Computed values

## low-density amorphous structure of InGaZnO4 at 4.75 grams per cubic centimetre, O atom (bonded to 2 In and 1 Ga; 3.15 Å from the defect) at interstitial H (charge -1; as H on metal; nearest metals In at 1.7 Å, Zn at 2.8 Å, Ga at 3.6 Å and Ga at 3.8 Å)
r²SCAN results
remark: such values missed their lab check; a learned potential made the glass; usually not the lowest form at this charge
NQCC C_Q for ¹⁷O: 5.40 MHz
asymmetry parameter η of the electric field gradient tensor: 0.41